Simulation summary

With r²SCAN, we obtain for orthorhombic Al2BeO6Si in Pnma, #62 a mass of H₂O taken up from ice in the first step relative to the material's initial mass of 4.8 %. With r²SCAN, we obtain for rhombohedral O2Si in R32, #155 a mass of H₂O taken up from ice in the first step relative to the material's initial mass of 15.0 %. With r²SCAN, we obtain for Al5La3O12 garnet a mass of H₂O taken up from ice in the first step relative to the material's initial mass of 2.4 %.